formula; space group; case; theory; remark; result
Ni2Fe; No. 63; -; DFT-PBEsol; -; E_form -0.06 eV per atom
Ru3YSi2; No. 191; -; DFT-PBEsol; -; "volumetric mass density 7.876 g/cc; average nearest-neighbor distance ⟨dNN⟩ 2.534 angstrom; unit cell dimension a 5.487 angstrom; lattice constant c 3.625 angstrom; mean distance d_avg of the 6 nearest atoms from the Si site 2.407 angstrom"
Li2AuAsTe4; No. 111; ε_biax = -1.6% in the (110) plane; SevenNet-0 (machine-learned potential); -; volume 30.7 Å³ per atom
SnTiSr2O6; No. 87; -; DFT-PBEsol; -; volume 12.7 Å³ per atom
Li3KH8N4; No. 82; -; PET-OMAD-S (machine-learned potential); -; volume 10.4 Å³ per atom
disodium oxide (Na2O); No. 194; P = 0.5 GPa; r2SCAN+SOC; -; calculated energy gap 2.56 eV
Hg4Te3Se; P-43m; -0.8% uniaxial strain along [110]; PET-OMAD-S (machine-learned potential); -; "strain-induced change in total energy 0.154 meV/atom; applied uniaxial stress (σ > 0 for tension) -0.212 GPa"
Ru2Cu3NaS6; No. 12; -; PET-OMat-S (machine-learned potential); without LO-TO splitting; highest optical phonon frequency at Γ 425 cm-1
NbP; P-6m2; -; DFT-PBEsol; -; lowest zone-center optical phonon frequency (negative if imaginary) 345.0 cm-1
Al4ZnMgO8; No. 216; -; DFT-PBEsol; -; "unit cell dimension a 8.102 angstrom; volumetric mass density 4.067 g/cc; average nearest-neighbor distance ⟨dNN⟩ 1.923 angstrom"
ScGe2SbS5; -; two-dimensional crystal; GLLB-SC; -; calculated energy gap 1.43 eV
WMo3Si8; No. 71; -; MACE-MPA-0 (machine-learned potential); -; volume 13.6 Å³ per atom